Simulation summary

PBEsol ΔSCF on r2SCAN+rVV10 geometries run on α-quartz SiO2(0001) with 9.7 geminal silanols per nm², In atom (in C2H6In; bonded to 2 C, and to 2 O of the surface) of the adsorbed product of the step O-H* + InMe3 → O-InMe2* + CH4, coverage 0.70 per nm² (remark: not checked against measurements; the product may have lower forms) finished: In 3d5/2 BE shift (ref. In with 3 C neighbors in InMe3 gas) = -0.04 eV
HSE06 ΔSCF on r2SCAN+rVV10 geometries run on fluorinated (111) face of bixbyite-structured In₂O₃ carrying 3.4 bridging fluorine atoms per square nanometer, surface In atom (bonded to 4 O, and to F of the adsorbate; 1.2 Å below the adsorbate-free surface's top heavy atom) beside reacted MoF6 (split into F5MoO (with O from the slab, on In) and F (on In)), coverage 0.56 per nm² (remark: its lab check passed, but had no case like this; other products may be lower) finished: In 3d5/2 BE shift from the substrate signal = 0.46 eV
r2SCAN ΔSCF on r2SCAN+rVV10 geometries run on hydroxyl-covered wurtzite-type ZnO(0001) bearing 5.6 bridge-bonded OH groups per square nanometer, In atom (in C2H6InO; bonded to O and C, and to 2 O of the surface) of the adsorbed product of the step O-InEt2* + H2O → O-InEt(OH)* + C2H6 (earlier: InEt3 binds at O-H and loses Et as C2H6), coverage 0.92 per nm² (remark: not checked against measurements; the slab has an unscreened polarization field; the product may have lower forms) finished: core-level In 3d5/2 binding-energy shift (relative to In bonded to 3 C in gaseous InEt3) = -2.38 eV, initial-state part of the In 3d5/2 shift (relative to In bonded to 3 C in gaseous InEt3) = -1.38 eV, final-state (screening) part of the In 3d5/2 shift (relative to In bonded to 3 C in gaseous InEt3) = -1.00 eV
HSE06 ΔSCF on r2SCAN+rVV10 geometries run on bare (110) face of InAs, surface In atom (bonded to 3 As, and to Cl of the adsorbate; 0.3 Å below the adsorbate-free surface's top heavy atom) beside the adsorbed product of the step TiCl4 → TiCl3* + Cl*, coverage 0.64 per nm² (remark: its lab check passed, but had no case like this; the product may have lower forms) finished: In 3d5/2 BE shift from the substrate signal = 0.12 eV